Task: estimate the PET-OMat-S (machine-learned potential) result for P substituting for S (4-fold site) in TiVS3 (P21/m) (1 in 18).
Answer: substitution energy 1.25 eV

Task: estimate the DFT (LDA) result for the point defect Cu_Ni in trigonal NiPdK2H6 (P-3m1) (1-in-6 replacement) (remark: doubtful: it includes the strain energy of another functional's geometry).
Answer: substitution energy 0.94 eV

Task: estimate the optB88-vdW result for the point defect Hf_Y (13-fold site) in orthorhombic ZnCo2Y6 (Immm) (1-in-24 replacement) (remark: doubtful: it includes the strain energy of another functional's geometry).
Answer: substitution energy 0.31 eV

Q: What does rVV10 give for vanadium at the tungsten position (next to 6 S) in orthorhombic W3NbS6Se2 (Imm2) (1-in-6 replacement)?
A: The substitution energy is -0.16 eV.

Task: estimate the SevenNet-0 (machine-learned potential) result for Pb substituting for Sb in IrSbTe (P213) (1 in 8).
Answer: substitution energy 0.86 eV

Task: estimate the DFT (LDA) result for P substituting for As (site 1 of 3) in In2Ga4As5Sb (C2) (1 in 10) (remark: doubtful: it includes the strain energy of another functional's geometry).
Answer: substitution energy -0.03 eV

Q: What does DFT-PBEsol give for the point defect Se_O (site 4 of 8) in monoclinic TiNb2HfO8 (Pm) (1-in-16 replacement) (remark: doubtful)?
A: The substitution energy is 3.56 eV.

Q: What does DFT-HSE06 give for the point defect Ta_Co in CsCl-type CoSi (1-in-16 replacement) (remark: doubtful)?
A: The substitution energy is 1.95 eV.

Q: What does r2SCAN+rVV10 give for the point defect Pb_Ag in rhombohedral Al7Ag2La3 (R-3m) (1-in-8 replacement)?
A: The substitution energy is 1.18 eV.

Task: estimate the DFT-PBEsol result for the point defect Pd_Cu (next to 5 In and 9 Ni) in trigonal In4Cu3Ni5 (P3m1) (1-in-9 replacement).
Answer: substitution energy -0.60 eV

Q: What does DFT-HSE06 give for the point defect Pt_Pd (next to 3 La and 6 Zn) in monoclinic Zn4Pd4La3 (C2/m) (1-in-12 replacement) (remark: doubtful: it includes the strain energy of another functional's geometry)?
A: The substitution energy is -0.44 eV.

Q: What does DFT (LDA) give for the point defect Sc_Cu in cubic Cu3N (Pm-3m) (1-in-24 replacement) (remark: doubtful: it includes the strain energy of another functional's geometry)?
A: The substitution energy is -1.15 eV.

Task: estimate the vdW-DF-cx result for the point defect Si_P in tetragonal H6PNO4 (I-42d) (1-in-4 replacement) (remark: doubtful: it includes the strain energy of another functional's geometry).
Answer: substitution energy 1.16 eV

Q: What does MS-PBEl give for Zn substituting for Al (next to 12 Al) in NiAl7 (Fm-3m) (1 in 28) (remark: doubtful: it includes the strain energy of another functional's geometry)?
A: The substitution energy is 0.20 eV.

Task: estimate the DFT-r2SCAN result for the point defect Nb_Sn in α-Sn (Fd-3m) (1-in-32 replacement).
Answer: substitution energy 3.24 eV

Task: estimate the SCAN+rVV10 result for Co substituting for Fe in Nb2V3Fe (R-3m) (1 in 4) (remark: doubtful: it includes the strain energy of another functional's geometry).
Answer: substitution energy 0.02 eV

Q: What does DFT-HSE06 give for the point defect Hf_Sc in cubic Cr4TaSc (F-43m) (1-in-4 replacement)?
A: The substitution energy is -0.72 eV.

Q: What does PET-OMat-S+D3(BJ) (machine-learned potential) give for Bi substituting for Ir in Ca4IrO6 (R-3c) (1 in 4)?
A: The substitution energy is 0.34 eV.

Q: What does DFT-r2SCAN give for the point defect Bi_Ca in pyrochlore Ta2Ca2O7 (1-in-8 replacement)?
A: The substitution energy is 6.26 eV.

Task: estimate the r2SCAN+SOC result for the point defect Sn_In in hexagonal InPd2Sb (P-6m2) (1-in-8 replacement) (remark: doubtful: it includes the strain energy of another functional's geometry).
Answer: substitution energy 0.00 eV

Q: What does DFT-r2SCAN give for the point defect Mg_Ni in monoclinic Ni2PdSe2 (C2/m) (1-in-16 replacement)?
A: The substitution energy is -1.16 eV.

Q: What does DFT-r2SCAN give for the point defect Ga_Co (next to 4 Al, 4 Co and 4 Ta) in tetragonal Al3Co3Ta2 (P-4m2) (1-in-12 replacement) (remark: doubtful: it includes the strain energy of another functional's geometry)?
A: The substitution energy is -0.83 eV.

Q: What does DFT-r2SCAN give for the point defect Bi_P (6-fold site) in monoclinic WP2 (1-in-24 replacement)?
A: The substitution energy is 3.26 eV.

Task: estimate the DFT-PBEsol result for H substituting for O (site 3 of 3) in thortveitite (Sc2Si2O7) (C2/m) (1 in 21).
Answer: substitution energy 6.47 eV

Q: What does DFT-r2SCAN give for the point defect Na_Sr in rhombohedral Ga4Rh2IrSr (R-3m) (1-in-4 replacement)?
A: The substitution energy is 1.39 eV.

Q: What does BEEF-vdW give for the point defect Pd_Cu in tetragonal Cu2V3 (I4/mmm) (1-in-10 replacement)?
A: The substitution energy is -0.64 eV.

Task: estimate the DFT-r2SCAN result for the point defect Cl_S in rhombohedral ScKS2 (R-3m) (1-in-14 replacement).
Answer: substitution energy 0.31 eV

Q: What does SevenNet-l3i5 (machine-learned potential) give for the point defect Y_La in cubic Bi4La3Ca (Pm-3m) (1-in-12 replacement)?
A: The substitution energy is 0.41 eV.

Q: What does DFT-HSE06 give for the point defect Pb_In (site 2 of 4) in orthorhombic In5Rh (Pmma) (1-in-20 replacement)?
A: The substitution energy is 0.14 eV.

Task: estimate the r2SCAN+D3(BJ)-ATM result for the point defect In_W in trigonal Mo3WSe7Te (P3m1) (1-in-4 replacement).
Answer: substitution energy 4.12 eV

Q: What does DFT (LDA) give for the point defect Au_Ag in monoclinic AgAs2 (P2_1/c) (1-in-8 replacement) (remark: doubtful: it includes the strain energy of another functional's geometry)?
A: The substitution energy is -0.05 eV.

Q: What does r2SCAN+SOC give for the point defect Ti_Pt (next to 2 Cu and 10 Pt) in cubic CuPt7 (Fm-3m) (1-in-28 replacement) (remark: doubtful: it includes the strain energy of another functional's geometry)?
A: The substitution energy is -3.42 eV.